r²SCAN+rVV10 gives C14H28N2O4 [P-1] a shortest H–N distance of 1.03 Å, a shortest C–H distance of 1.09 Å and a shortest C–O distance of 1.26 Å.